First-principles data

ordered Cs0.5Na0.5F in R-3m was studied in PBEsol (remark: doubtful), where its orientationally averaged effective hole mass (harmonic average) equals 2.071 m_e. Within PW91, Al3PAs2 in P3m1 is found to have an orientationally averaged effective hole mass (harmonic average) of 0.275 m_e. GaB3N2As2 in Pmm2 (external pressure of 4 GPa) was studied in rev-vdW-DF2 (remark: doubtful: the gap is so narrow that the bands may be inverted), where its orientationally averaged effective hole mass (harmonic average) equals 0.223 m_e. Sc5InAlN7 in Cm (-0.8% (001) biaxial strain) was studied in PBEsol, where its orientationally averaged effective hole mass (harmonic average) equals 0.543 m_e, its ΔE vs. the undeformed cell equals 2.220 meV atom⁻¹ and its avg. in-plane stress (+ = tension) equals -3.853 GPa. Within PBE, Pb2SnTiO6 in Pmm2 (under +6.75% shear between [100] and [001]) (remark: doubtful) is found to have an orientationally averaged effective hole mass (harmonic average) of 0.719 m_e. TiSi5C6 in R3 was studied in GFN1-xTB (tight binding), where its orientationally averaged effective hole mass (harmonic average) equals 3.497 m_e. Cs3CdCl5 in I4/mcm was studied in r2SCAN (remark: doubtful), where its orientationally averaged effective hole mass (harmonic average) equals 2.576 m_e. beta-hafnium nitride bromide in R-3m was studied in LDA, where its orientationally averaged effective hole mass (harmonic average) equals 0.965 m_e. Sr2HfPbO6 in Fm-3m was studied in PBE, where its orientationally averaged effective hole mass (harmonic average) equals 1.286 m_e. ordered Mg0.5Cd0.5PbO2 in I4mm was studied in rVV10 (remark: doubtful: the gap is so narrow that the bands may be inverted), where its orientationally averaged effective hole mass (harmonic average) equals 1.145 m_e. A nanosheet of Sn2PtS5Se was studied in PBE (remark: doubtful), where its orientationally averaged effective hole mass (harmonic average) equals 2.863 m_e. Ta2O5 in Pmm2 was studied in PBEsol, where its orientationally averaged effective hole mass (harmonic average) equals 1.855 m_e. Within PBE, SnHfSiO6 in P2221 (P2221 order with 100% unlike pairs) (remark: doubtful) is found to have an orientationally averaged effective hole mass (harmonic average) of 4.342 m_e. PbGeO2 in Cm (external pressure of 4 GPa) was studied in rev-vdW-DF2 (remark: doubtful), where its orientationally averaged effective hole mass (harmonic average) equals 2.333 m_e. Within r2SCAN+D3(BJ), ordered MoSe1.25S0.75 in Cm (-1% [010] uniaxial strain) is found to have an orientationally averaged effective hole mass (harmonic average) of 0.875 m_e, a ΔE vs. the undeformed cell of 1.226 meV atom⁻¹ and a uniaxial tensile stress (negative in compression) of -1.928 GPa. Within WC, Ga3SbN4 in Cm (remark: doubtful: the gap is so narrow that the bands may be inverted) is found to have an orientationally averaged effective hole mass (harmonic average) of 0.867 m_e. Within GLLB-SC, Pb6SeS5 in C2/m (ε_biax = +1.5% in the (010) plane, all other strains zero) (remark: doubtful) is found to have an orientationally averaged effective hole mass (harmonic average) of 0.198 m_e. Within PBE, In2GaAlS6 in P-6m2 is found to have an orientationally averaged effective hole mass (harmonic average) of 0.886 m_e. Y2HfZrO7 in Cm (same cell size and shape as Y2HfTiO7) was studied in r2SCAN (remark: doubtful), where its orientationally averaged effective hole mass (harmonic average) equals 3.375 m_e. Within PBEsol, a nanosheet of ordered W0.5Mo0.5Se2 (uniaxial strain of +1.5% parallel to the shortest primitive vector) is found to have an orientationally averaged effective hole mass (harmonic average) of 0.523 m_e, a ΔE vs. the undeformed cell of 2.382 meV atom⁻¹ and a uniaxial stress (tension positive) of 1.646 N/m. Within PBEsol, GeHf2O6 in C222 (external pressure of 1 GPa) (remark: doubtful) is found to have an orientationally averaged effective hole mass (harmonic average) of 2.857 m_e. Within PBEsol, HfZr3O8 in I-42m (remark: doubtful) is found to have an orientationally averaged effective hole mass (harmonic average) of 1.504 m_e. K2CuBiBr6 in Fm-3m (external pressure of 1 GPa) was studied in GLLB-SC, where its orientationally averaged effective hole mass (harmonic average) equals 0.440 m_e. Within LDA, ordered Zn0.5Cd0.5Ga2O4 in F-43m (remark: doubtful) is found to have an orientationally averaged effective hole mass (harmonic average) of 1.927 m_e.